{"compound": "Mg5B4", "space_group": "P-3m1, #164", "method": "r2SCAN meta-GGA", "density [g/cm³]": 2.23, "energy above competing phases [meV/atom]": 10, "cohesive energy [eV/atom]": 3.81, "states at Fermi level [per eV per atom]": 0.23}
{"compound": "Ga6B", "space_group": "P63/mcm, #193", "method": "r2SCAN meta-GGA", "density [g/cm³]": 5.78, "energy above competing phases [meV/atom]": 284, "cohesive energy [eV/atom]": 3.03, "states at Fermi level [per eV per atom]": 0.25}
{"compound": "Cu2Hf2O5", "space_group": "C2/c, #15", "method": "r2SCAN meta-GGA", "density [g/cm³]": 7.78, "energy above competing phases [meV/atom]": 67, "cohesive energy [eV/atom]": 6.50}
{"compound": "Hg3IrO6", "space_group": "C2/c, #15", "method": "r2SCAN meta-GGA", "density [g/cm³]": 10.28, "energy above competing phases [meV/atom]": 116, "cohesive energy [eV/atom]": 2.99}
{"compound": "Ni2Fe2O3(TeO3)2", "space_group": "P321, #150", "method": "r2SCAN+U+rVV10", "density [g/cm³]": 5.40, "energy above competing phases [meV/atom]": 52}
{"compound": "orthorhombic Y2TiO5", "space_group": "Pnma, #62", "method": "r2SCAN+rVV10", "density [g/cm³]": 4.78, "cohesive energy [eV/atom]": 7.27}
{"compound": "Ti3OsIr", "space_group": "Cmcm", "method": "r2SCAN meta-GGA", "density [g/cm³]": 11.67, "energy above competing phases [meV/atom]": 17, "cohesive energy [eV/atom]": 6.63, "states at Fermi level [per eV per atom]": 0.35}
{"compound": "Ni2FeGe", "space_group": "Fm-3m, #225", "method": "r2SCAN meta-GGA", "density [g/cm³]": 8.77, "energy above competing phases [meV/atom]": 59, "cohesive energy [eV/atom]": 4.61, "states at Fermi level [per eV per atom]": 0.43}
{"compound": "monoclinic TiO", "space_group": "C2/m", "method": "r2SCAN+U", "density [g/cm³]": 4.77, "energy above competing phases [meV/atom]": 19, "expt.": "density 4.93 g/cm³ (α, monoclinic, theoretical density)"}
{"compound": "K2Si2B6O", "space_group": "R-3m, #166", "method": "r2SCAN meta-GGA", "density [g/cm³]": 2.54, "energy above competing phases [meV/atom]": 56, "cohesive energy [eV/atom]": 5.13}
{"compound": "In7P5S3", "space_group": "R3m, #160", "method": "r2SCAN+rVV10", "density [g/cm³]": 4.50, "energy above competing phases [meV/atom]": 40, "cohesive energy [eV/atom]": 3.49}
{"compound": "HoMnPS", "space_group": "Pnma", "method": "r2SCAN+rVV10", "density [g/cm³]": 5.42, "energy above competing phases [meV/atom]": 63}
{"compound": "Ti3PtP2", "space_group": "Pmc21, #26", "method": "r2SCAN+rVV10", "density [g/cm³]": 7.63, "energy above competing phases [meV/atom]": 86, "cohesive energy [eV/atom]": 5.81, "states at Fermi level [per eV per atom]": 0.59}
{"compound": "NiGa3O3", "space_group": "P63/m, #176", "method": "r2SCAN meta-GGA", "density [g/cm³]": 5.87, "energy above competing phases [meV/atom]": 530, "cohesive energy [eV/atom]": 4.17}
{"compound": "CoGa2VTe6", "space_group": "R-3m, #166", "method": "r2SCAN+rVV10", "density [g/cm³]": 6.23, "energy above competing phases [meV/atom]": 55, "cohesive energy [eV/atom]": 3.43, "states at Fermi level [per eV per atom]": 0.30}
{"compound": "MgTiTeO6", "space_group": "P312, #149", "method": "r2SCAN+U", "density [g/cm³]": 4.87, "energy above competing phases [meV/atom]": 57}